First-principles data

## Pb3CdTe4 (lead cadmium telluride) in R-3m
MACE-MPA-0 (machine-learned potential) results
lowest optical phonon at the zone centre (negative if imaginary): 29.29 cm⁻¹

## Sr2SnTiO6 in Fm-3m
PBE results
formation energy: -2.63 eV per atom